First-principles data

According to MACE-MPA-0 (machine-learned potential), HfTiSiGe [Pmm2] (remark: doubtful; without LO-TO splitting) has a highest zone-center phonon of 319 cm-1.
At the DFT-PBE level, ordered NbAs0.5P0.5 [Imm2] (biaxially strained by -0.5% in the (001) plane) shows a lattice constant a of 3.367 Å, a lattice constant b of 3.411 Å, a lattice constant c of 11.65 Å, a density of 7.241 g/cm³, a mean distance to the nearest neighbour of 2.560 Å and a shortest distance from As to its first shell of neighbours of 2.606 Å.
At the DFT-PBE level, HfCo2Al2 [Pbcm] shows a magnetic moment of 0.00 μB/atom.
At the PET-MAD-S 1.6 (machine-learned potential) level, ordered Hf0.25Zr0.75C [P4/mmm] shows a volume of 13.0 Å³/atom.
According to DFT-PBEsol, HfZrVTe6 [P3m1] has a magnetic moment of 0.14 μB/atom.
According to revTPSS, Ti5C2N3 [I4/mmm] (using the Hf5C2N3 cell parameters) has a density of states within about 0.2 eV of the Fermi level of 0.459 states/eV per atom.
At the DFT-PBEsol level, KAu5 [P6/mmm] shows a density of states at the Fermi level of 0.241 states/eV per atom.
According to PBE+D3(BJ), ordered In0.5Al0.5Se [Cm] (ε_[100] = -1%, uniaxial) has a lattice constant a of 11.25 Å, a lattice constant b of 3.943 Å, a lattice constant c of 13.85 Å, a density of 5.175 g/cm³, a mean distance to the nearest neighbour of 2.559 Å and a shortest distance from In to its first shell of neighbours of 2.658 Å.